Calculated properties

When the ordered Zr₀.₅Ti₀.₅GeSi(1 0 0) surface [#5] (4.4 Å slab) is calculated with GGA-PBE, the work function is 4.46 eV.